- Na₂Ca₂AsP [#115]: PET-OMAD-S (machine-learned potential) mixing energy relative to NaCaP and NaCaAs in the F4̄3m structure 1.493 meV/atom